DFT results

Calculations on PtNi3Si4 (Cmc21, No. 36) (+1.5% shear deformation between [100] and [010]) with r2SCAN meta-GGA yield a DOS within ~0.4 eV of E_F of 0.275 states/eV per atom, a ΔE vs. the undeformed cell of 1.009 meV atom⁻¹ and a σ_shear of 1.702 GPa.
Calculations on Ca2Rh3Zn (R-3m, No. 166) (uniaxial strain ε = -1% along [0001]) with SOGGA yield a cell volume per atom of 17.1 A^3/atom.
With r2SCAN meta-GGA, we obtain for Zr3AlN (Cmcm, No. 63) a cell volume per atom of 17.5 A^3/atom.
Calculations on Na2AlBSe4 (I-4, No. 82) with r²SCAN-L yield a formation energy of -0.87 eV atom⁻¹.
With r²SCAN-L, we obtain for Ga5As2Bi3 (I-4m2, No. 119) a DOS within ~0.2 eV of E_F of 0.053 states/eV per atom.
Calculations on Nb4Co3 (P6/mmm, No. 191) with r²SCAN+rVV10 yield a cell volume per atom of 14.3 A^3/atom.
With rVV10, we obtain for Cs2Sc2Bi2S (I4/mmm, No. 139) a cell volume per atom of 35.2 A^3/atom.
Calculations on YCuSnS3 (P21/m, No. 11) ((001) plane strained biaxially by +3%, remaining dimensions unchanged) with HSE06 hybrid DFT yield a calculated E_gap of 2.11 eV.
With r2SCAN meta-GGA, we obtain for LaLuAl2O6 (P-3m1, No. 164) a cell volume per atom of 12.4 A^3/atom.
With GFN1-xTB (tight binding), we obtain for In2Ga2P3As (Pm, No. 6) ((001)-plane biaxial strain: +0.75%) a ΔE vs. the undeformed cell of 1.047 meV atom⁻¹ and an average in-plane stress (tensile positive) of 0.911 GPa.
With evGW@r²SCAN, we obtain for Ba3In2As2P2 (Cm, No. 8) ((001)-plane biaxial strain: +1.5%) a calculated E_gap of 0.85 eV.
With SOGGA, we obtain for La3IrCuNiAl3 (P-62m) a cell volume per atom of 19.9 A^3/atom.
With HSE06+D3(BJ), we obtain for C6H5ClN2O2 (Pc, No. 7) (1.5 GPa) a calculated minimum vertical band gap of 2.312 eV.
Calculations on InGe2Te3 (Immm, No. 71) ((001)-plane biaxial strain: -1.5%) with HISS+SOC yield a calculated E_gap of 0.00 eV.
With TPSSh, we obtain for CaTiCl6 (R-3, No. 148) a cell volume per atom of 26.8 A^3/atom.
With rev-vdW-DF2, we obtain for RhCu5 (P-3m1, No. 164) a calculated E_gap of 0.00 eV.